Simulation summary

Calculations on an isolated slab with 6 metal-atom layers built from bulk non-polar Pbcn Hf$_{0.5}$Zr$_{0.5}$O$_2$ in the (010) orientation (2 H$_2$O adsorbed on each side of the slab per 26 Å² cell, Hf and Zr on alternating planes, indexed to a 4.9 × 5.7 × 5.2 Å bulk cell) with one-shot HSE06 on r2SCAN+rVV10 orbitals and geometries (remark: this method missed its lab check; it may have no barrier to the lower form; sensitive to the arrangement of H; only metastable; the k-mesh can miss a band edge) yield an IE from the bulk valence band edge (higher-E$_{vac}$ face) of 7.61 eV and a bulk-referenced ionization potential on the side with the lower vacuum level of 7.03 eV.
Calculations on the point defect $\mathrm{Cu_{Ga}}$ in GaN (charge-state-specific ground-state geometry) with HSE (remark: not checked against measurements) yield a (+/0) level relative to the valence band maximum of 0.36 eV, a linear pressure coefficient of ε(+1/0) − E$_{VBM}$ of -3 meV/GPa and a pressure coefficient of the (+1/0) transition level relative to the conduction band, as depth below the CBM of 41 meV/GPa.
With ωB97M-V//ωB97X-D3(BJ), we obtain for the gas-phase dissociation ZnH(OSiMe3) → Zn(OSiMe3) + H (remark: not checked against measurements) a bond dissociation energy D_0 of 3.53 eV.
Calculations on a C atom (bonded to F and 2 C, and to Hf of the surface) of intact adsorbed hexafluorobutadiene on hydroxylated monoclinic HfO2(-111), with 2.3 terminal OH and 2.3 bridging OH per nm² (coverage 0.76 per nm²) with r2SCAN ΔSCF on r2SCAN+rVV10 geometries (remark: not checked against measurements; a bond of the surface opens) yield a core-level C 1s binding-energy shift (relative to C bonded to 2 C and F in gaseous C4F6) of -3.30 eV, an initial-state part of the C 1s shift (relative to C bonded to 2 C and F in gaseous C4F6) of -1.66 eV and a final-state (screening) part of the C 1s shift (relative to C bonded to 2 C and F in gaseous C4F6) of -1.64 eV.
With transition-state theory on r2SCAN+rVV10 with RPBE's prefactor, we obtain for a Ru adatom on Ni(111) (remark: this method missed its lab check on barriers) an adatom hop rate per path along the easy diffusion direction at 25 °C of 8.2e+10 s⁻¹.
Calculations on the reaction Mo(CH3NCH2)* → Mo* + CH3NCH2* on Mo/N-terminated β-Mo2N(001) with rev-vdW-DF2 (remark: this method missed its lab check; the barrier may be too low, as DFT didn't follow the whole path) yield an activation energy from the adsorbed reactant of 0.70 eV.
Calculations on the reaction GaCl* + F* + HCl(g) → GaCl2* + HF(g) at a top Ga atom (originally bonded to 6 F) on GaF3(01-12) at its sixfold site (2.01 nm² cell) with RPBE//r2SCAN+rVV10 (remark: not checked against measurements; a state may be metastable) yield a reaction energy of the ligand uptake step of 0.50 eV.
With r2SCAN-D4/SMD//B3LYP-D4, we obtain for the aqueous cleavage of the Si-O bond of Si(OH)3-OH by H3PO4 (3 further explicit waters, etchant at 1 mol/L, associative path) (remark: this method missed its lab check; the change with temperature is unreliable) a base-10 logarithm of the per-bond Eyring rate in s⁻¹ at 80 °C and an etchant concentration of 1 mol L⁻¹ of 3.4 and a base-10 logarithm of the per-bond Eyring rate in s⁻¹ at 160 °C and an etchant concentration of 1 mol L⁻¹ of 3.1.
With r2SCAN+rVV10, we obtain for a 4-layer stack of BN in Ab Ca Ac Ca stacking (stacking written from the bottom layer up, anion sites capitalized) (remark: not checked against measurements) an E$_b$ per interface of 21.14 meV Å⁻², a Δφ (electrostatic potential in vacuum, above minus below) of -120.2 mV and an out-of-plane 2D polarisation (positive upwards) of -1.064 pC/m.
With r²SCAN, we obtain for a Zn atom (bonded to 4 O; 2.99 Å from the defect) at an O vacancy holding one H (charge -1; as H on metal; the missing O was bonded to 2 In and 2 Zn; nearest metals In at 2.2 Å, In at 2.2 Å, Zn at 2.5 Å, Zn at 2.9 Å and Zn at 3.0 Å) in amorphous indium gallium zinc oxide with an atomic ratio of In:Ga:Zn = 2:1:2 (remark: such values missed their lab check; a learned potential made the glass; it may ionize in a larger cell; metals trap two of the electrons, and in HSE06 such forms are almost never as stable as charge +1; includes a lasting rearrangement of the glass) a C_Q(⁶⁷Zn) of 25.3 MHz and an electric field gradient asymmetry parameter of 0.34.
Calculations on a regular C-C bond near the SiO$_2$/4H-SiC interface (polar faces, model 4) (1.1 Å inside 4H-SiC from interface 1, SiO$_2$/4H-SiC on the (0001) Si face) with HSE (remark: one site in one model; a metastable level; the defect moves or rebonds away from this site; this method missed its lab check) yield a trap energy E$_T$ − E$_V$ for the +2/+1 transition, with E$_V$ of 4H-SiC of 1.08 eV.
With ωB97M(2)//PBE0-D3(BJ), we obtain for the gas-phase reaction Ga(iPrCp) → Ga + iPrCp (remark: not checked against measurements) a bond dissociation enthalpy, ΔH_298 of 356.4 kJ/mol.
With HSE06//r2SCAN+rVV10, we obtain for the reaction OH(surface) + HCl(g) → Cl(surface) + H2O(g) on OH-covered bixbyite-type Y$_2$O$_3$(111) with 3.1 nm⁻² bridge-bonded OH, after one-for-one Cl-for-OH exchange of 1.0 OH nm⁻² (surface unit cell of 1.94 nm²) (remark: not checked against measurements) a mean reaction energy between zero coverage and this coverage of -1.09 eV and an avg. reaction energy, initial coverage 0.5 nm⁻², final coverage as stated of -1.07 eV.
Calculations on diffusion of interstitial As in sinoite (Si$_2$N$_2$O) (path: the lowest for long-range travel along one line, charge -1) with HSE (remark: a rival form or path lies close; not checked against measurements) yield a lowest eigenvalue of the saddle-point elastic dipole tensor relative to the orientation-averaged ground state (positive for lattice expansion) of -0.3 eV, a ΔP$_2$ (ΔP$_1$ ≤ ΔP$_2$ ≤ ΔP$_3$), principal values of the saddle-point elastic dipole minus the orientation-averaged ground-state dipole, positive = expansive of 6.1 eV and a maximum eigenvalue of the elastic dipole difference P$_{saddle}$ − ⟨P$_{gs}$⟩, with ⟨ ⟩ the average over orientations (positive = expansive) of 19.2 eV.
With GGA-PBEsol, we obtain for polar orthorhombic (Pca21) HfO$_2$ with Sc on 12.5% of the cation sites and compensating vacancies on 3.12% of the O sites (no applied stress, one quasirandom Hf$_{28}$Sc$_4$O$_{62}$ supercell, single-domain homogeneous reversal, Pbcm-mediated, O crossing from one side of the cation planes to the other) (remark: not checked against measurements) a ferroelectric switching energy barrier of 159.3 meV per formula unit, an energy of the switched state referenced to the as-built state, dopants staying on the same sites of 6.7 meV per formula unit and a c-axis spontaneous polarization, half the polarization change on switching of 69.4 μC cm⁻².
With GGA-PBEsol, we obtain for CaNiIn$_4$ (Cmcm, no. 63) (DFT-r2SCAN optimised structure, a$_0$ < c$_0$ < b$_0$) a ballistic-limit conductance per cross-sectional area, current crossing the (001) plane of 0.460 ×10¹⁵ S/m², a ballistic-limit conductance per cross-sectional area, current crossing the (100) plane of 0.548 ×10¹⁵ S/m², a ballistic-limit conductance per cross-sectional area, current crossing the (010) plane of 0.395 ×10¹⁵ S/m², a ballistic-limit conductance per cross-sectional area, current crossing the (110) plane of 0.544 ×10¹⁵ S/m², a ballistic-limit conductance per cross-sectional area, current crossing the (101) plane of 0.525 ×10¹⁵ S/m² and a ballistic-limit conductance per cross-sectional area, current crossing the (011) plane of 0.465 ×10¹⁵ S/m².
With HSE06-D3(BJ), we obtain for the band of the antisymmetric Si-N stretch of NH bonded to two Si (one mode per cell) at the reacting site after the step N-H* + SiMe3Cl → N-SiMe2Cl* + CH4 on β-Si$_3$N$_4$(0001) functionalized with NH$_2$ at 6.0/nm² and NH at 6.0/nm² (1.5 nm² supercell) (remark: the product may have lower forms) a ⟨d⟩ of the stretching bonds of 1.701 angstrom.
Calculations on an In atom (bonded to 4 O and 1 H; to 4 O without the defect; 2.17 Å from the defect) at interstitial H (charge -1; as H on metal; nearest metals In at 1.8 Å, Zn at 2.0 Å, In at 2.2 Å, In at 2.7 Å and Zn at 2.8 Å) in amorphous InGaZnO$_4$ with LAK on r2SCAN geometries (remark: such values missed their lab check, which had only other elements; a learned potential made the glass; usually not the lowest form at this charge; the sign means little, as η is near 1) yield a ¹¹⁵In nuclear quadrupole coupling constant (C_Q) of -279 MHz.
Calculations on the reaction Si-CH3 + HCl → Si-Cl + CH4 of one molecule with one Si-CH3 bond in Si$_{36}$N$_{22}$C$_{28}$H$_{54}$ model of a-SiCN:H at 39 at% H (at one 1.87 Å bond picked for a low transition state and for a low product, with the attacked Si bonded to 2 N and 2 C, and the leaving C to 3 H and 1 Si at angles of 110°, 111° and 113° to the bond) with r2SCAN+rVV10 (remark: the glass is a bond-switching model; the highest of 2 saddles) yield a calculated zone-centre energy gap of the cell at the reaction's saddle point of 4.07 eV.
Calculations on the gas-phase reaction TiCp2I2 → TiCp2I + I with a collision-limit estimate on r2SCAN-D4//PBE0-D3(BJ) (remark: not checked against measurements) yield a log10 of the upper-bound first-order rate constant (s⁻¹) in the high-pressure limit at 200 °C of -2.8, a log10 of the upper-bound first-order rate constant (s⁻¹) in the high-pressure limit at 300 °C of 0.7 and a log10 of the upper-bound first-order rate constant (s⁻¹) in the high-pressure limit at 400 °C of 3.2.
With r2SCAN-D4//ωB97X-D3(BJ), we obtain for the gas-phase dissociative ionization e⁻ + PCl2(OiPr) → PCl(OiPr)⁺ + Cl + 2 e⁻ (remark: not checked against measurements) an E$_{th}$ (thermochemical, 0 K) of 10.82 eV.
With GGA-PBEsol, we obtain for an adsorbed Cu monomer on a pseudomorphic W double layer on Mo(110) (remark: the same calculation in r2SCAN+rVV10 missed its lab check on metal adatoms; the added element's arrangement is assumed) an adatom adsorption energy E$_{ads}$ (gas-phase atom as zero, negative if bound) of -3.820 eV.
With HSE, we obtain for a Ga atom (bonded to 4 O at 1.82 to 1.90 Å; 2.9 Å from the defect's centre; 6.9 Å into the amorphous InGaZnO4 from the interface) at an O vacancy (charge +2; 5.2 Å into the amorphous InGaZnO4 from the interface) in a stack of a-HfO$_2$/a-InGaZnO$_4$ stack (remark: one small model of the interface; includes a wider rearrangement of the stack; atoms move off their sites) a ground-state IAO charge of Ga of 1.05 e.
Calculations on the stacking fault on (0 0 1) with displacement vector 1/4[1 1 0] in C54 TiSi2 (with a the shortest axis and c the longest) with r2SCAN + Landauer transport (remark: this method missed its lab check on pure metals' clean boundaries) yield a RA of 0.929 fΩ m², a mean reflection coefficient for electrons of 33.2 % and a G/A (Landauer) of 0.3579 ×10¹⁵ S/m².
Calculations on BF$_3$ on amorphous SiO$_2$ with 4.1 OH/nm² (molecular adsorbate, areal density 0.69 nm⁻²) with RPBE-D3//r2SCAN+rVV10 (remark: the same calculation in r2SCAN+rVV10 missed its lab check; one small patch, and a learned potential made the glass; the surface is metastable, as it has a lower form; at best metastable, as a reacted form is lower in r2SCAN+rVV10) yield an adsorbate binding energy E$_b$ (more negative = stronger binding) of -0.46 eV.
With PBE0-D3(BJ), we obtain for gaseous Sn(hmds)2 (hmds: bis(trimethylsilyl)amido) a coordination bond length Sn-N, central atom to ligand of 2.086 angstrom, a central Sn atomic charge from intrinsic atomic orbitals of 0.81 e and a net atomic charge of the central tin atom by Bader partitioning of 1.20 e.
Calculations on the gas-phase dissociative electron attachment e⁻ + Al(CH2tBu)Cl2 → Al(CH2tBu)Cl⁻ + Cl with PBE0-D3(BJ)//ωB97X-D3(BJ) (remark: not checked against measurements) yield an E$_{th}$ (thermochemical, 0 K) of 3.51 eV.
With scalar-relativistic MP2, we obtain for an isolated system of one neutral chromium atom and one neutral krypton atom (lowest-lying state found, central collision (b = 0), energy in the centre-of-mass frame) (remark: not checked against measurements; less sure, as one determinant describes the pair poorly) a turning-point distance for a collision energy of 10 eV of 1.645 angstrom.
Calculations on the reaction FC6H4NH2 → C6H5FN* + H* (by C-H scission) on bare Cu(111) (0.88 nm² cell) with RPBE//r2SCAN+rVV10 (remark: not checked against measurements) yield a reaction energy from the separated reactants to the adsorbed products of 1.25 eV.
Calculations on Ru (P6$_3$/mmc, no. 194) with RPBE + transition-state theory with r2SCAN vibrations (remark: the same calculation in r2SCAN missed its lab check on diffusion in compounds, but not in pure metals) yield an E$_a$ of Ru net-transport diffusivity (not tracer) at 300 °C, ∥ c of 4.91 eV, a lg D of Ru parallel to c at 100 °C, mass-transport diffusivity rather than tracer diffusivity, D in cm² s⁻¹ of -65.8, a lg D of Ru parallel to c at 300 °C, mass-transport diffusivity rather than tracer diffusivity, D in cm² s⁻¹ of -42.7 and a lg D of Ru parallel to c at 400 °C, mass-transport diffusivity rather than tracer diffusivity, D in cm² s⁻¹ of -36.3.
With ωB97M-V/C-PCM//B3LYP-D4, we obtain for Zr–O bond breaking mediated by two HF in the ZrO$_2$ model compound Zr(OH)$_3$-OZr(OH)$_3$ in water (3 additional explicit water molecules, 1 M preassociated etchant, incoming ligand binds to the metal first) (remark: this method missed its lab check; includes the metal's uptake of water; the metal may hold too few waters; forms with a further bridge, which can be much lower, were left out) a free energy of intermediate 3 with respect to the isolated reactants at 25 °C (bond not yet cleaved, metal bearing a new group other than water) of -172.8 kJ/mol, a free energy of the Zr–O bond-breaking transition state TS4 relative to the isolated reactants at 25 °C of -165.4 kJ/mol and a Gibbs free energy change from the separated reactants to the product complex at 25 °C of -163.6 kJ/mol.
Calculations on interstitial Au in a-Si:H with 10 at.% H (q = 0, mean over supercells) with r²SCAN (remark: a learned potential made the glass; a saddle is unconfirmed; charge or spin leaves the guest in some cells) yield a total spin moment at the transition state (TS) of the hop of 1 μ_B, a minimum Au–neighbour separation at the saddle point of the migration path of 2.45 angstrom and a strain energy of the glass at the transition state of migration of 0.33 eV.